crystal  space group  method  computed VBM–CBM gap [eV]  experiment
TaO2F  No. 123  DFT (PBE)  1.40  TaO2F (Pm-3m): optical gap = 4.1 eV (powder, diffuse reflectance)
Al2O3  No. 36  HSE06 hybrid DFT  6.00  Al2O3 (phase not stated): band gap = 8.7 eV